InGaNSb [P3m1] by DFT (PBEsol) → a-axis length 3.875 Å, cell parameter along the c axis 6.588 Å, D_calc 6.208 g cm⁻³, mean NN distance 2.183 Å, minimum atomic pair distance r_min 1.933 Å
Al₃Ag (111) surface [Pm3̄m], 18.8 Å thick film by EAM (force field) → surface energy σ 1.0 J/m²